Computed values

Formula & Case & Functional & Remark & Result \\
\hline
hydroxylated (101) face of α-cristobalite (SiO$_2$) bearing 4.9 Q³ silanols per nm² & etch step (*O)3ZrF + H2O(g) → (*O)2ZrF(OH)···*OH (H2O adding across the Zr-O back bond; Zr in place of the reacting Si atom), 1.63 nm² cell & r2SCAN+rVV10 & - & highest occupied orbital energy of the initial slab on the absolute vacuum scale -8.23 eV; slab LUMO energy vs. vacuum before the reaction step -1.77 eV; out-of-plane dipole change per cell at the transition state (relative to the surface before reaction, positive outwards) 0.18 e Å \\
adsorbate-free Cr$_2$O$_3$(01-12) & reaction Cr(acac)2* + Hacac(g) → Cr(acac)3* + H* (on O) at a top Cr atom (originally bonded to 5 O), 1.32 nm² cell & RPBE//r2SCAN+rVV10 & not checked against measurements; a state may be metastable; crowded by its periodic images & reaction energy of ligand uptake 0.54 eV \\
clean InP(110) & reaction AsH2C(CH3)3(g) → AsHC(CH3)3* + H* (dissociative adsorption; AsHC(CH3)3 goes to the In atom and H to the P atom) at two top atoms that surface each other across a trough (bare In and bare P), 1.47 nm² cell & HSE06-D3(BJ)//r2SCAN+rVV10 & its k-points omit Γ, so the gap may be too wide & calculated thin-slab E$_g$ including surface states prior to reaction 2.37 eV; top of the slab's occupied states referenced to vacuum before the step -5.83 eV; energy of the slab's lowest unoccupied state relative to the vacuum level before reaction -3.46 eV; calculated thin-slab band gap with surface states for the activated complex 2.22 eV; calculated final-state thin-slab band gap (products adsorbed, surface states included) 2.14 eV \\
bare silicon (001) surface with a 2×1 reconstruction & band of the scissor of SiH2 bonded to two Ge (one mode per cell) at the reacting site after the step SiH2(g) → SiH2* (at neighbouring atoms of two dimers in one row (bare Ge and bare Ge)), 2.4 nm² cell & rev-vdW-DF2 & not checked against measurements; the product may have lower forms & integrated IR absorption intensity per cell, polarised along the surface normal 47 km/mol \\
N-for-O substitution in amorphous In-Zn oxide with 2 In to every 1 Zn & at an O site originally bonded to Zn at 2.07 Å, Zn at 2.10 Å, In at 2.17 Å, In at 2.32 Å & HISS & a learned potential made the glass; not checked against measurements, and a related check on crystals missed; one site in one model & charge-state transition level (+/−) under the CBM 0.69 eV; charge-state transition level (+/−) referenced to the VBM 2.09 eV \\
isolated Sb atom on defective free-standing ML 1T-ZrS$_2$ (one V_S, upper S sublayer) & - & rev-vdW-DF2 on r2SCAN+rVV10 geometries & the same calculation in r2SCAN+rVV10 missed its lab check; may not be converged & E$_{ads}$ at the most favorable site, referenced to the isolated atom, positive for binding 2.81 eV; ΔE$_{TS}$ for atom permeation, referenced to the gas-phase atom 0.54 eV; energy relative to an adatom on the pristine sheet at its deepest site -1.87 eV; energy of the penetration transition state referenced to the adatom on the pristine sheet 1.48 eV \\
bixbyite In$_2$O$_3$(111) hydroxylated to 3.4 bridging OH groups per nm² & band of the antisymmetric deformation of CH3 bonded to Si (6 modes per cell) at the reacting site after the step O-H* + SiMe3(NMe2) → O-SiMe3* + HNMe2, 1.8 nm² cell & DFT (PBEsol) & such values missed their lab check in r2SCAN+rVV10; the product may have lower forms & ω$_{harm}$ (intensity-weighted mean) 1386 cm-1 \\
hydroxylated (-111)-oriented monoclinic HfO$_2$ surface with 2.3 × 10¹⁴ terminal and 2.3 × 10¹⁴ bridging OH per cm² & band of the Hf-Cl stretch of Cl bonded to Hf (mixed with the skeletal bend at Hf bonded to three Cl and three O; skeletal bend at Hf bonded to Cl and six O; one mode per cell) at the reacting site before the step O-HfCl3* + H2O → O-HfCl2(OH)* + HCl (earlier: HfCl4 binds at O-H and loses Cl as HCl), 1.3 nm² cell & DFT (PBEsol) & not checked against measurements; less sure, as it couples to atoms that were held; rough, from few k-points & infrared intensity per cell, sum of the two in-plane polarizations 37 km/mol \\
amorphous In-Ga-Zn oxide (In:Ga:Zn = 1:1:2) & O atom (bonded to 2 In and 2 Zn; 2.50 Å from the defect) at interstitial H (charge -1; as H on metal; nearest metals Zn at 1.7 Å, In at 1.9 Å, Zn at 2.3 Å, Zn at 2.9 Å and Ga at 3.1 Å) & HSE06 on r2SCAN geometries & such values missed their lab check; a learned potential made the glass; usually not the lowest form at this charge; includes a lasting rearrangement of the glass & ¹⁷O QCC (C_Q) -2.17 MHz \\
bare ruthenium(0001) & reaction HfCp(NMe2)3 → C11H22HfN3* + H* (by C-H scission; HfCp(NMe2)3 = (cyclopentadienyl)tris(dimethylamido)hafnium) at a full inhibitor layer of methanesulfonic acid (bound by MeSO3H → CH3SO3* + ½ H2; 5.7 per nm²), 1.57 nm² cell & r2SCAN+rVV10 & an inhibitor lifts off the surface, over an unknown barrier; includes a rearrangement of the surface; the inhibitors move aside, over an unknown barrier & net Bader charge of the reacting Ru atom at the TS 0.04 e; net Bader charge of the reacting C atom at the TS 0.54 e; net Bader charge of the reacting H atom at the TS -0.08 e \\
am-InGaZnO$_4$ & In atom (neighbours O at 2.03, 2.08, 2.09, 2.25 and 2.49 Å; nearest metal Ga at 3.23 Å; 4.23 Å from the defect) at an O vacancy (charge +1; the missing O was bonded to 1 In, 2 Ga and 1 Zn; nearest metals Ga at 1.8 Å, Zn at 2.1 Å, In at 2.3 Å, Ga at 2.3 Å and Ga at 3.4 Å) & r2SCAN meta-GGA & not checked against measurements; a learned potential made the glass; it may ionize in a larger cell; this method's Ga and In couplings were 30 to 70% too small in two measured radicals; the isotropic part lacks core polarization; this form is never the stable one in HSE06 & isotropic hyperfine parameter a for In-115 274 MHz; principal hyperfine parameter A$_{ii}$ of ¹¹⁵In (smallest in magnitude) 270 MHz; ¹¹⁵In A-tensor principal value (middle by absolute value) 270 MHz; ¹¹⁵In HFCC (largest-magnitude principal component) 281 MHz \\
rutile-type TiO$_2$ & (001) film strained 50% of the way to the lattice of SnO2, space group I-4 & DFT (PBEsol) & not checked against measurements & calculated E$_g$ 1.97 eV \\